crystal & space group & case & functional & G [GPa] & elastic modulus [GPa] \\
\hline
La$_{2}$RhGe$_{3}$ & P6/mmm & - & r²SCAN & 51 & 129 \\
CuGa3P2Se2 & C2 & - & r²SCAN & 42 & 107 \\
CuAu-type TiHg & - & - & DFT-LDA & 51 & 136 \\
LaAsTe3 & Pna21 & - & r²SCAN & 14 & 37 \\
Ag2HgGeSe4 & I-42m & - & r²SCAN & 13 & 36 \\
FeNi$_{2}$B & Pnma & - & r²SCAN & 80 & 214 \\
FeCo$_{4}$Ga & C2/m & - & r²SCAN & 86 & 222 \\
Mn3O4 & I41/amd & - & r²SCAN & 48 & 130 \\
Li$_{5}$YO$_{4}$ & P2/m & - & r²SCAN & 66 & 161 \\
ordered Hf$_{0.5}$Ti$_{0.5}$O$_{2}$ & P-1 & - & r²SCAN+U & 77 & 202 \\
FePt2Be & I4/mmm & - & r²SCAN & 61 & 167 \\
AgMg$_{2}$AlSe$_{4}$ & I-42m & - & r²SCAN+rVV10 & 17 & 47 \\
ordered Sr$_{0.75}$Ca$_{0.25}$S & Cmmm & - & r²SCAN+rVV10 & 38 & 92 \\
CaY2Se4 & P2/m & - & r²SCAN & 31 & 75 \\
MgTi$_{4}$Fe$_{3}$Co$_{2}$ & R-3m & nonmagnetic calculation & r²SCAN & 105 & 264 \\
AgZnInTe$_{3}$ & Cm & - & r²SCAN & 17 & 45 \\
ZnVAs$_{2}$S$_{6}$ & C2 & - & r²SCAN+rVV10 & 22 & 55 \\
LaRuSi2 & P21/m & - & r²SCAN & 62 & 159 \\
Ca$_{2}$VO$_{4}$ & Pbam & - & r²SCAN+U & 80 & 203 \\
L10 MnGa & P4/mmm & - & r²SCAN & 69 & 168 \\
Ba$_{2}$AgScO$_{4}$ & P4/mmm & - & r²SCAN & 36 & 95 \\
Cd$_{3}$Ga$_{2}$S$_{6}$ & R3 & - & r²SCAN+rVV10 & 17 & 46 \\
SrB$_{2}$S$_{4}$ & R-3 & - & r²SCAN & 11 & 29 \\
tetragonal CsN3 & I4/mcm & - & r²SCAN & 6 & 17 \\
MnAl$_{5}$ & C2/m & - & r²SCAN & 52 & 130 \\
B1 ScS & - & - & DFT-LDA & 64 & 164 \\
NaGdTiO4 & Pbcm & - & r²SCAN+U & 53 & 138 \\
BaCuN & C2/c & - & r²SCAN & 23 & 60 \\
9R-BaMnO$_{3}$ & - & - & r²SCAN+U & 68 & 170 \\
LiFeGeO4 & Imma & - & r²SCAN+U & 81 & 204 \\
alpha-Fe$_{6}$Ga$_{5}$ & - & - & r²SCAN & 66 & 171 \\
MnPt$_{7}$ & Fm-3m & - & r²SCAN & 72 & 197 \\